Calculated properties

According to hybrid DFT (HSE06), interstitial W in α-Al2O3 in R-3c (charge +2, spin 1, about S6 symmetry, nucleus: O with 4 Al at 1.89 to 2.17 Å and 1 W at 2.08 Å, 2.08 Å from the atom with the most spin, mean of 6 alike) has a Fermi contact hyperfine coupling a_iso of ¹⁷O of 0.36 MHz, an electron–nuclear dipolar coupling constant T for ¹⁷O (A∥ = A_iso + 2T) of 2.68 MHz, a ¹⁷O quadrupole coupling constant of 1.45 MHz, an asymmetry of the EFG tensor of 0.87, a N↑ − N↓ in the atom's Voronoi cell of 0.078 electrons and a spin-up minus spin-down p occupation in the atom's PAW sphere of 0.025 electrons. At the r2SCAN on HSE06 geometries level, Mg on Hf's site next to interstitial Cu in monoclinic HfO2 in P21/c (charge +2, spin 1/2, about C1 symmetry, nucleus: O with 1 Cu at 1.81 Å, 2 Hf at 2.17 to 2.27 Å and 1 Mg at 2.23 Å, 2.71 Å from the atom with the most spin) (remark: in a test radical the isotropic part was over 25% off the all-electron value) shows a Fermi contact hyperfine coupling a_iso of ¹⁷O of -18.5 MHz and an electron–nuclear dipolar coupling constant T for ¹⁷O (A∥ = A_iso + 2T) of -10.9 MHz. According to PBEsol on HSE06 geometries, W on Hf's site in HfZrO4 in Pc (polar orthorhombic phase, Hf and Zr in alternate (001) planes, charge -1, spin 3/2, about C1 symmetry, nucleus: O with 1 Hf at 2.03 Å and 2 Zr at 2.03 to 2.14 Å, 2.8 Å from the atom with the most spin) has a Fermi contact hyperfine coupling a_iso of ¹⁷O of -9.30 MHz, an electron–nuclear dipolar coupling constant T for ¹⁷O (A∥ = A_iso + 2T) of -0.91 MHz and a N↑ − N↓ in the atom's Voronoi cell of 0.040 electrons. At the DD-PBE0 on HSE06 geometries level, the Si_{Zr}-Sr_{Zr} complex in baddeleyite (zirconium dioxide) (charge -1, spin 1/2, about C1 symmetry, nucleus: O with 1 O at 2.11 Å and 3 Zr at 2.17 to 2.27 Å, with the most spin) (remark: this charge is never the stable one) shows a Fermi contact hyperfine coupling a_iso of ¹⁷O of -65.0 MHz, an electron–nuclear dipolar coupling constant T for ¹⁷O (A∥ = A_iso + 2T) of -104 MHz, a ¹⁷O quadrupole coupling constant of -10.5 MHz and a N↑ − N↓ in the atom's Voronoi cell of 0.657 electrons.